{"compound": "ZnF2(110) with one added ZnF2 unit", "system": "reaction Zn* + F* + HCOOH(g) → Zn(HCOO)* + HF(g) at the added Zn atom (originally bonded to 5 F), 1.65 nm² cell", "method": "r2SCAN+rVV10", "remark": "not checked against measurements", "reaction energy ΔE for taking up the ligand [eV]": -0.61}
{"compound": "Al in place of Zr at the 180° domain wall on (100) in polar orthorhombic (Pca21) ZrO2", "system": "with the tetragonal pattern kept and the polar layers in register, charge -1, defect at (0, 0, 0) of the non-polar parent's cell, one defect per 51 Å² of wall", "method": "LDA on r2SCAN+rVV10 geometries", "remark": "not checked against measurements; uncorrected for its images' field, which can attract the wall", "energy difference between the two domains (absolute value) [eV]": 0.007}
{"compound": "a Ga vacancy near the interface of pseudomorphic Al0.25Ga0.75N on GaN(0001)", "system": "3.5 Å into the Al0.25Ga0.75N from interface 2, the N face, (000-1), of GaN against Al0.25Ga0.75N, at a site bonded to 4 N", "method": "r²SCAN", "remark": "one site in one model; the defect moves or rebonds away from this site; includes a wider rearrangement of the stack; the same calculation in HSE06 missed its lab check", "effective U for charge state +3 [eV]": 0.85}
{"compound": "rutile SnO₂", "system": "defect pair of an antimony substitutional on tin and a gallium substitutional on tin, charge +1, spin 1/2, about Cs symmetry, nucleus: Sn with 6 O at 2.00 to 2.18 Å, 2.18 Å from the atom with the most spin", "method": "PBEsol on HSE06 geometries", "remark": "the isotropic part lacks core polarization", "isotropic ¹¹⁹Sn hyperfine coupling constant A_iso [MHz]": 130, "A_dip(¹¹⁹Sn) (A∥ = A_iso + 2A_dip) [MHz]": 3.04}